Calculated properties

DFT (PBEsol) predicts that Ti substituting for Ta in Ta2O5 (space group Cmmm) (1 in 8) has a lattice constant a of 3.840 Å, a lattice constant b of 12.95 Å, a lattice constant c of 3.865 Å, a mean distance from the doped site to its 6 nearest neighbours of 1.980 Å and a change in volume per atom of -0.637 %.
DFT (PBE) gives ordered Ta0.5Nb0.5C (space group No. 187) a lattice constant a of 3.055 Å, a lattice constant c of 5.749 Å, a density of 10.65 g/cm³, a mean distance to the nearest neighbour of 2.273 Å and a shortest distance between two atoms of 2.270 Å.